Calculated properties

1. hydroxylated monoclinic ZrO2(-111), with 4.5 bridging OH per nm², C atom (in C2H3O2; bonded to 3 H and C) of reacted acetic acid (split into C2H3O2 (on Zr) and H (on O)), coverage 0.75 per nm²: PBEsol ΔSCF on r²SCAN+rVV10 geometries (remark: its lab check passed, but had no case like this; other products may be lower) C 1s BE (vs. E_vac of the adsorbate-free surface, one-point calibration to experiment) 290.03 eV
2. (100)-oriented Si0.5Ge0.5 in the 2×1 dimer reconstruction with one chemisorbed H at every dimer atom, C atom (in C5H3F6O2; bonded to 2 C and O) of reacted hexafluoroacetylacetone (enol) (turned into C5H3F6O2 (with H from the slab, on Si)), surface coverage 0.82 nm⁻²: r²SCAN ΔSCF on r²SCAN+rVV10 geometries (remark: its lab check passed, but had no case like this; one random arrangement of the alloy; other products may be lower) C 1s BE (vs. E_vac of the adsorbate-free surface, one-point calibration to experiment) 291.62 eV
3. clean α-Al2O3(0001) surface, C atom (bonded to 4 F) of intact adsorbed CF4, surface coverage 0.73 nm⁻²: HSE06 ΔSCF on r²SCAN+rVV10 geometries (remark: its lab check passed, but had no case like this; less sure, as electrons probably drifted into a level that the hole pulls down) C 1s BE (vs. E_vac of the adsorbate-free surface, one-point calibration to experiment) 301.85 eV
4. a-SiO2 with OH coverage of 4.1 nm⁻², C atom (in C2H5; bonded to 3 H and C) of reacted AlEt3 (split into C4H10Al (on O) and C2H5 (on Si)), surface coverage 0.69 nm⁻²: r²SCAN ΔSCF on r²SCAN+rVV10 geometries (remark: its lab check passed, but had no case like this; one small patch, and a learned potential made the glass; the surface is metastable, as it has a lower form; other products may be lower) C 1s BE (vs. E_vac of the adsorbate-free surface, one-point calibration to experiment) 289.78 eV
5. Ir(111), with a quarter layer of O in fcc hollows (2×2), C atom (in CH3; bonded to 3 H, and to O of the surface) of reacted AlMeCl2 (split into AlCl2 (on Ir and O) and CH3 (on O)), coverage 0.98 per nm²: r²SCAN ΔSCF on r²SCAN+rVV10 geometries (remark: its lab check passed, but had no case like this; other products may be lower) C 1s core-electron binding energy (CEBE) from E_F on a scale anchored to one measured line 285.30 eV
6. bare (0001)-oriented ruthenium surface, C atom (bonded to 3 H and C) of intact adsorbed BuOH, surface coverage 0.99 nm⁻²: PBEsol ΔSCF on r²SCAN+rVV10 geometries (remark: its lab check passed, but had no case like this) C 1s core-electron binding energy (CEBE) from E_F on a scale anchored to one measured line 284.30 eV
7. gaseous ethylbenzene (PhEt), C atom (bonded to H and 2 C; the highest in binding energy of 3 such; one of 2 alike), isolated gas-phase molecule: RPBE ΔSCF on r²SCAN+rVV10 geometries vacuum-referenced C 1s core-level binding energy calibrated against one experimental peak 290.01 eV, C 1s core-level shift with respect to C bound to 4 H atoms in gaseous CH4 -0.83 eV
8. clean TiN(100) slab, C atom (bonded to 2 N, and to Ti of the surface) of intact adsorbed 1,3-dimethylimidazol-2-ylidene, surface coverage 0.86 nm⁻²: PBEsol ΔSCF on r²SCAN+rVV10 geometries (remark: its lab check passed, but had no case like this; the hole is probably overscreened in this small cell) C 1s core-electron binding energy (CEBE) from E_F on a scale anchored to one measured line 285.90 eV
9. bare (110)-oriented molybdenum surface, C atom (in CO; bonded to O, and to 3 Mo of the surface; one of 2 alike) of the adsorbed product of the step Co(C5H5)(CO)* → Co(C5H5)* + CO* (earlier: CoCp(CO)2 dissociates at its bond to CO), surface coverage 0.89 nm⁻²: r²SCAN ΔSCF on r²SCAN+rVV10 geometries (remark: its lab check passed, but had no case like this; the product may have lower forms) C 1s core-electron binding energy (CEBE) from E_F on a scale anchored to one measured line 284.51 eV
10. gaseous benzene (C6H6), C atom (bonded to H and 2 C; one of 6 alike), isolated molecule: PBEsol ΔSCF on r²SCAN+rVV10 geometries vacuum-referenced C 1s core-level binding energy calibrated against one experimental peak 290.41 eV, C 1s core-level shift with respect to C bound to 4 H atoms in gaseous CH4 -0.43 eV
11. bare Ge(100), with buckled dimers (p(2×2)), C atom (bonded to 2 H, O and C) of intact adsorbed EtOH, coverage 0.78 per nm²: r²SCAN ΔSCF on r²SCAN+rVV10 geometries (remark: less sure, as electrons probably drifted into a level that the hole pulls down) C 1s BE (vs. E_vac of the adsorbate-free surface, one-point calibration to experiment) 291.78 eV
12. clean NiAl(110) slab, C atom (bonded to H, C and S, and to Al of the surface; one of 2 alike) of intact adsorbed thiophene, surface coverage 1.08 nm⁻²: PBEsol ΔSCF on r²SCAN+rVV10 geometries (remark: its lab check passed, but had no case like this) C 1s core-electron binding energy (CEBE) from E_F on a scale anchored to one measured line 284.04 eV
13. bare C54-TiSi2(001), C atom (bonded to H, 2 C and Pt, and to Ti of the surface) of intact adsorbed Pt(MeCp)Me3, coverage 0.64 per nm²: RPBE ΔSCF on r²SCAN+rVV10 geometries (remark: its lab check passed, but had no case like this; the thin slab distorts; the surface is metastable, as it has a lower form; partly dissociated, with a bond stretched by over 18%; at best metastable, as a reacted form is lower) C 1s core-electron binding energy (CEBE) from E_F on a scale anchored to one measured line 284.44 eV
14. clean RuAl(110) slab, C atom (bonded to 3 H and N) of intact adsorbed MeNH2, surface coverage 1.00 nm⁻²: r²SCAN ΔSCF on r²SCAN+rVV10 geometries (remark: its lab check passed, but had no case like this) C 1s core-electron binding energy (CEBE) from E_F on a scale anchored to one measured line 286.01 eV
15. gaseous bis(hexafluoroacetylacetonato)palladium (Pd(hfac)2), C atom (bonded to O and 2 C; one of 4 alike), isolated molecule: PBEsol ΔSCF on r²SCAN+rVV10 geometries (remark: its lab check passed, but lacked some of these elements) vacuum-referenced C 1s core-level binding energy calibrated against one experimental peak 293.66 eV, C 1s core-level shift with respect to C bound to 4 H atoms in gaseous CH4 2.82 eV
16. gaseous (allyl)(cyclopentadienyl)palladium (PdCp(allyl)), C atom (bonded to 2 H, C and Pd; one of 2 alike), isolated gas-phase molecule: r²SCAN ΔSCF on r²SCAN+rVV10 geometries (remark: its lab check passed, but lacked some of these elements) vacuum-referenced C 1s core-level binding energy calibrated against one experimental peak 289.94 eV, C 1s core-level shift with respect to C bound to 4 H atoms in gaseous CH4 -0.90 eV, initial-state component of the C 1s binding energy shift with respect to C coordinated by 4 H atoms in gaseous CH4 0.96 eV, C 1s final-state shift (screening part only) vs. C bonded to 4 H in CH4(g) -1.86 eV